Simulation summary

When Cl7 Mn1 W1 [C2/m, #12] is calculated with r2SCAN+rVV10, the ΔEf is -1.28 eV/atom. When KTlCl2 [P4/mmm] is calculated with r2SCAN+rVV10, the ΔEf is -1.74 eV/atom. We ran r2SCAN+U on Cl2 S1 W1 [I-4m2, #119] and found that its ΔEf is -0.58 eV/atom. We ran DFT (r2SCAN) on La2 Mn1 N3 [Immm, #71] and found that its ΔEf is -1.28 eV/atom. When Ni4 P2 W1 [P42/mnm, #136] is calculated with DFT (r2SCAN), the ΔEf is -0.35 eV/atom. When Ir1 O2 Rb1 [R-3m, #166] is calculated with DFT (r2SCAN), the ΔEf is -1.06 eV/atom. When Ba1 S5 Sr4 [P4/mmm, #123] is calculated with r2SCANh, the ΔEf is -2.47 eV/atom. We ran DFT (r2SCAN) on Al2 C1 N2 Si1 [R3m, #160] and found that its ΔEf is -1.16 eV/atom. We ran hybrid DFT (HSE06) on Cu2 Se3 Si1 [Imm2, #44] and found that its ΔEf is -0.41 eV/atom. When Li2 P2 Zr1 [P-3m1, #164] is calculated with r2SCAN+rVV10, the ΔEf is -1.08 eV/atom. We ran DFT (r2SCAN) on C1 Hf3 Pt3 Ti2 [P63/mcm, #193] and found that its ΔEf is -1.05 eV/atom. We ran DFT (r2SCAN) on KPbSb [P63/mmc] and found that its ΔEf is -0.35 eV/atom.